First-principles data

## clean (001) face of TiSi2 in the C54 structure, F atom (in F4Ta; bonded to Ta, and to Ti of the surface; one of 2 alike) of reacted TaF5 (split into F4Ta (on Si and Ti) and F (on Ti)), coverage 0.64 per nm²
PBEsol ΔSCF on r2SCAN+rVV10 geometries results
remark: not checked against measurements; the thin slab distorts; the surface is metastable, as it has a lower form; other products may be lower
ΔEB(F 1s) + Φ(adsorbate-free surface), relative to the average over 5 F bonded to Ta in gaseous TaF5: -3.98 eV

## amorphous phase of In-Ga-Zn-O with 3:2:1 cation stoichiometry, O atom (bonded to 3 In and 1 Ga at 1.91 to 2.20 Å), defect-free, quenched sample 5
LAK on r2SCAN geometries results
remark: such values missed their lab check; a learned potential made the glass
oxygen-17 quadrupolar coupling C_Q: -2.41 MHz

## monoclinic ZrO2 in P21/c, Sr on Zr's site next to Ta on Zr's site, charge -1
r²SCAN results
remark: such values missed their lab check, which had only other elements
initial-state Zr 3d BE shift vs. pristine bulk (one atom, 3.7 Å from defect center): -0.39 eV
Zr 3d EB(defective) − EB(pristine), initial state only, single atom, 3rd highest value of 3 kinds of site at 4.5 Å from the defect centre: -0.32 eV
Zr 3d BE(defective) − BE(pristine), initial state only, single atom, 2nd highest value of 3 kinds of site at 4.5 Å from the defect centre: -0.20 eV
zirconium 3d initial-state core-level shift (CLS) in binding energy with respect to the pristine crystal, for the one atom with the highest value among 3 inequivalent types 4.5 Å from the center of the defect: -0.07 eV

## amorphous In-Zn oxide (In:Zn = 1:3), O atom (of a hydroxyl; neighbours Zn at 1.97 Å (which has 4 O), Zn at 2.00 Å (4 O), Zn at 2.05 Å (4 O); H at 1.017 Å; 1.02 Å from the defect) at two interstitial H from a split H2 (charge 0; as one H on metal and a hydroxyl; the metals nearest to either H are Zn at 1.6 Å, Zn at 2.3 Å, Zn at 2.4 Å, Zn at 2.4 Å and Zn at 2.6 Å)
HSE06 ΔSCF on r2SCAN geometries results
remark: a learned potential made the glass
XPS chemical shift ΔEb of the O 1s level relative to its mean in the defect-free film: 2.10 eV

## dissociation of adsorbed SiCl3OC(CH3)(CHC(CH3)(O)) into adsorbed SiCl2OC(CH3)(CHC(CH3)(O)) and an adsorbed Cl atom on the Co/Si-terminated (110) surface of CoSi2
harmonic transition-state theory on r2SCAN+rVV10//rev-vdW-DF2 results
remark: the same calculation in rev-vdW-DF2 missed its lab check on barriers; a lower, chelated state may have been missed; DFT didn't follow the whole path
log₁₀ of the forward rate constant kf (s⁻¹) at 200 °C: 6.8
log₁₀ of the forward rate constant kf (s⁻¹) at 300 °C: 7.8
log₁₀ of the forward rate constant kf (s⁻¹) at 400 °C: 8.4

## amorphous Ga-Zn oxide (Ga:Zn = 1:1), Ga atom (bonded to 4 O; 3.57 Å from the defect) at an O vacancy holding one H (charge +1; as H on metal; the missing O was bonded to 2 Ga and 1 Zn; nearest metals Ga at 1.8 Å, Ga at 2.7 Å, Zn at 3.0 Å, Zn at 3.5 Å and Ga at 3.6 Å)
HSE06 on r2SCAN geometries results
remark: such values missed their lab check; a learned potential made the glass
⁷¹Ga quadrupole coupling C_Q (eQV_zz/h): 13.9 MHz

## polar orthorhombic hafnium dioxide in Pca2_1, nitrogen–nitrogen complex (NO–NO), charge +1, at a 3-fold site of O, C1 symmetry
HSE06 at r2SCAN's lattice results
N–N bond length at the defect: 1.366 angstrom

## Al(CH3)2Cl* → Al(CH3)2* + Cl* on Al-precovered Al/Co-terminated CoAl(110) (14.3 Al/nm²), 0.91 nm² cell
rev-vdW-DF2 results
remark: this method missed its lab check on clean surfaces' barriers; it may split as it lands; further bonds break past the saddle
activation energy (Ea) relative to the adsorbed reactant state: 0.22 eV

## amorphous ternary oxide containing indium and gallium in a mole ratio of 1 to 1, In atom (bonded to 6 O at 2.09 to 2.29 Å), defect-free, quenched sample 8
r2SCAN with semicore states results
remark: such values missed their lab check, which had only other elements; a learned potential made the glass
quadrupole coupling constant C_Q of ¹¹⁵In: -148 MHz

## Mo3Si in Pm-3n, Cl trapped at a vacancy of Mo
r²SCAN results
remark: not checked against measurements
log10 of the vacancy concentration per host atom required to trap 50% of the Cl at 100 °C: -79.6
log10 of the vacancy concentration per host atom required to trap 50% of the Cl at 400 °C: -44.3
log10 of the vacancy concentration per host atom required to trap 50% of the Cl at 800 °C: -28.0

## the aqueous half-reaction [Cu(C6H8N3O2)(H2O)4]⁺ + e⁻ ⇌ [Cu(C6H8N3O2)(H2O)] + 3 H2O, ligand, in any protonation state: L-histidinate
r2SCAN-D4/SMD//B3LYP-D4 with 12 explicit outer waters results
remark: the method's mean absolute error on like measurements is 0.30 V
E°_red (vs. SHE): -0.26 V

## ferroelectric o-phase (Pca21) ZrO2 (001) layer between two grounded Mo (110) contacts, 8 cation planes thick, bcc Mo strained to fit the film, abrupt single-domain model, polarization counted from cubic fluorite, with 1/2 O removed and 1/2 N added for each outermost cation at its top interface, polarized away from the top interface, planes counted from the interface that the polarization points away from
r2SCAN+rVV10 results
remark: not checked against measurements
cation ⟨q_Bader⟩ in cation layer 7: 2.67 e
cation ⟨q_Bader⟩ in cation layer 8: 2.25 e

## amorphous phase of In-Ga-Zn-O with 3:1:1 cation stoichiometry, In atom (bonded to 5 O; 3.64 Å from the defect) at an O vacancy with one H 3.6 Å away (charge -1; as H on metal; the missing O was bonded to 2 In and 1 Zn; the metals nearest to the vacant site are In at 1.6 Å, In at 2.1 Å, In at 2.2 Å, Zn at 2.6 Å and Zn at 3.1 Å)
r²SCAN results
remark: such values missed their lab check, which had only other elements; a learned potential made the glass; it may ionize in a larger cell; metals trap two of the electrons, and in HSE06 such forms are almost never as stable as charge +1
quadrupole coupling constant C_Q of ¹¹⁵In: 185 MHz
electric field gradient asymmetry parameter: 0.50

## Pt(CH2CHCH2)2* on Pt(111)
rev-vdW-DF2 results
remark: this method missed its lab check on binding energies
harmonic free energy of adsorption at 10 Pa and 200 °C: -1.80 eV
harmonic free energy of adsorption at 10 Pa and 300 °C: -1.50 eV
harmonic free energy of adsorption at 10 Pa and 400 °C: -1.20 eV

## oxygen-vacancy–nitrogen complex near the interface of an amorphous ZrO2 film on amorphous Al2O3, 0.1 Å into the amorphous Al2O3 from interface 1
HSE results
remark: one site in one model; shallow levels aren't counted; the defect moves or rebonds away from this site; includes a wider rearrangement of the stack; a more oxidized form may be more stable; its depth differs with its charge
lowest-formation-energy charge state with the Fermi level at the valence band edge of amorphous ZrO2: 5 e
stable charge state at the CBM of amorphous ZrO2: -1 e

## activated complex in the gas-phase protolytic reaction between GeCl(NH2)3 and NH3 that yields Ge(NH2)4 and HCl, singlet path, step 1 of 2
ωB97X-D3(BJ) results
imaginary frequency ν‡ (absolute value): 72 cm^-1
net charge of the first reactant fragment from Hirshfeld population analysis: -0.32 e